Calculated properties

SrCdZnO3 in P21/m, monoclinic was studied in r²SCAN shifted to the HSE06 gap, where its n (λ = 589 nm, E at 47° to c) equals 2.09, its refractive index along the b axis at 589 nm equals 2.09 and its index of refraction at 589 nm along a principal axis tilted 42° from a equals 2.11.

gadolinium sesquisulfide (Gd2S3) in Pnma, orthorhombic was studied in r²SCAN, where its total magnetic moment per atom equals 0.0 μB per atom.

TiMnIrGe in F-43m, cubic was studied in r²SCAN, where its electron DOS effective mass equals 1.2 m_e, its effective density of states for electrons at T = 300 K equals 3.5e+19 cm^-3, its energy separation to the next conduction band equals 0.29 eV, its hole effective mass m_h* equals 0.43 m_e, its valence-band density-of-states effective mass equals 0.84 m_e and its N_v at 300 K equals 1.9e+19 cm^-3.

Within r²SCAN, Zr3S4 in Cmmm is found to have a Zr–S nearest-neighbor distance of 2.55 Å.

Within r²SCAN, FrCs8 in I4/mmm, tetragonal is found to have a V_zz(Fr) of 0.99 ×10²¹ V/m² and a quadrupole asymmetry parameter for francium of 0.00.

Ca3LaV4O12 in Pm, monoclinic was studied in r²SCAN+U, where its formation energy equals -3.0 eV/atom.

olivine NaYGeO4 was studied in r²SCAN, where its CBM effective mass equals 0.46 m_e.

Ba6P2NF3 in C2/m, monoclinic was studied in HSE, where its theoretical electronic band gap equals 1.7 eV.

Within r²SCAN, alpha-antimony tetroxide is found to have a single-crystal elastic constant C11 of 210 GPa, a single-crystal elastic constant C12 of 71.4 GPa, a single-crystal elastic constant C13 of 37.8 GPa, a single-crystal elastic constant C22 of 178 GPa, a single-crystal elastic constant C23 of 59.8 GPa and a single-crystal elastic constant C33 of 233 GPa.

Cu4Au3Al2 in P-1, triclinic was studied in r²SCAN, where its perceptual lightness L* equals 82, its a* value equals 5, its b* value equals 6 and its CIELAB chroma equals 8.

Within r²SCAN shifted to the HSE06 gap, Li2Sc2PaSe6 in C2/m, monoclinic is found to have a theoretical energy difference ΔE (absorption onset minus band gap) of 0.05 eV, a direct absorption onset at α = 10 μm⁻¹ of 3.91 eV, a coefficient of direct absorption for 589 nm light of 7.3 per μm and a limiting efficiency of a 0.5-micrometre-thick solar cell based on the direct absorption spectrum of 24.9 %.

LaYMn2Si4 in Pm was studied in r²SCAN, where its single-crystal elastic constant C44 equals 80.8 GPa, its single-crystal elastic constant C55 equals 52.2 GPa, its single-crystal elastic constant C66 equals 71.8 GPa, its single-crystal elastic constant C15 equals -9.9 GPa, its single-crystal elastic constant C25 equals 10.1 GPa and its single-crystal elastic constant C35 equals -11.0 GPa.

CaCuAgGe2 in I-4m2, tetragonal was studied in r²SCAN (remark: metallic, and in good metals electrons carry most of the heat), where its Pugh ratio (K/G) equals 2.19, its longitudinal sound velocity equals 4.52 km/s, its transverse sound velocity equals 2.41 km/s, its Debye velocity equals 2.69 km/s, its T_Debye equals 301 K and its minimum phonon thermal conductivity equals 0.73 W/mK.

La7BiBr12 in R-3m, rhombohedral was studied in r²SCAN+rVV10, where its reflectance at 450 nm equals 27 %, its reflectance at 550 nm equals 15 %, its reflectance at 633 nm equals 14 % and its reflectance at 650 nm equals 15 %.

Within r²SCAN+rVV10 shifted to the HSE06 gap, Fr4AmO4 in C2/m, monoclinic is found to have a long-wavelength refractive index of 2.07, an ε_inf of 4.30, an index of refraction n for 589 nm light of 2.14, a long-wavelength Δn of 0.094, a birefringence (λ = 589 nm) of 0.205 and a direct absorption onset at α = 1 μm⁻¹ of 1.77 eV.

Within r²SCAN, AgCu8Se6 in R-3, rhombohedral is found to have an occupation n_4d per Ag atom of 9.8, a DOS-weighted average of E − E_F over occupied Ag 4d states of -4.02 eV, an occupation n_3d per Cu atom of 9.7, a DOS-weighted average of E − E_F over occupied Cu 3d states of -2.58 eV, an occupation n_4p per Se atom of 4.7 and a DOS-weighted average of E − E_F over occupied Se 4p states of -3.46 eV.